Computed values

LuVSe4 (I4_1/a) was studied in r2SCAN-L, where its volume equals 24.4 Å³/atom. Within r2SCAN, CuInGeS4 (I-4) is found to have a volume of 22.4 Å³/atom.